First-principles data

r²SCANh predicts that ZnPb$_{2}$TeO$_{6}$ in R-3 has a magnetic moment of 0.0 μ_B/atom.
r2SCAN meta-GGA gives InO(OH) in Pmn21 a magnetic moment of 0.0 μ_B/atom.
r2SCAN meta-GGA predicts that SbSeI in Pnma has a magnetic moment of 0.0 μ_B/atom.
r²SCAN+rVV10 gives ReCrGaO$_{6}$ in P4$_{2}$nm a magnetic moment of 0.0 μ_B/atom.